rhombohedral scandium zinc indium oxide (ScZn3InO6) in R3m, #160 / MACE-MPA-0 (machine-learned potential) / elastic stiffness coefficient c44 42.01 GPa / VRH Poisson's ratio 0.340 / longitudinal acoustic velocity (polycrystalline average) 6.014 km s⁻¹ / transverse elastic wave velocity in the polycrystal 2.959 km s⁻¹ / θD from the mean sound velocity 421.6 K
Fr2CuAgO4 in Amm2 / HSE06 / volume 24.5 Å^3/atom